When Si: silicon with 1 C added and 3 Si removed, in charge state −2, structure eca23d is calculated with r2SCAN, the E − E$_{initial}$ is -0.59 eV.